{"formula": "MgCdSi2As4", "sg": "I-4", "case": "+1.2% uniaxial strain along [110]", "xc": "DFT (r2SCAN)", "static dielectric constant": 12.3}
{"formula": "Rb2CaF4", "sg": "I4/mmm", "xc": "r2SCAN+D3(BJ)", "static dielectric constant": 11.0}
{"formula": "CdZn2Te3", "sg": "Cc", "case": "-0.75% biaxial strain in the (001) plane", "xc": "DFT-PBEsol", "remark": "doubtful", "static dielectric constant": 11.6}
{"formula": "Ba4B2O6BrCl", "sg": "P3m1", "xc": "r2SCAN+D3(BJ)-ATM", "static dielectric constant": 8.6}
{"formula": "orthorhombic PdRbCsCl4", "sg": "Pmmm, #47", "xc": "DFT-PBEsol", "static dielectric constant": 5.0}
{"formula": "tetragonal GeSe2", "sg": "I-42d, #122", "case": "+3% biaxial strain in the (110) plane, other dimensions held", "xc": "DFT-PBEsol", "static dielectric constant": 11.3}
{"formula": "tetragonal SnMg2SiN4", "sg": "I-42m, #121", "case": "-4.5% uniaxial strain along [100], other dimensions held", "xc": "DFT (r2SCAN)", "static dielectric constant": 8.5}
{"formula": "Ca2AsF", "sg": "Pmmn", "xc": "DFT-PBEsol", "remark": "doubtful", "static dielectric constant": 15.1}